{"formula": "low-density amorphous InGaZnO4 (4.75 g/cm³)", "case": "In atom (neighbours O at 2.07, 2.13, 2.13, 2.17 and 2.17 Å; nearest metal Ga at 2.98 Å; 4.66 Å from the defect) at an O vacancy holding one H (charge 0; as H on metal; the missing O was bonded to 2 Ga and 1 Zn; nearest metals Zn at 1.7 Å, Ga at 1.7 Å, Ga at 2.7 Å, Ga at 3.6 Å and In at 3.8 Å)", "xc": "HSE06 on r²SCAN geometries", "remark": "a learned potential made the glass; it may ionize in a larger cell; this form is never the stable one in HSE06", "local s spin magnetization inside the PAW sphere [electrons]": 0.005, "p spin population ρp inside the atom's PAW sphere [electrons]": -0.001, "d-projected spin population within the atomic PAW sphere [electrons]": 0.000}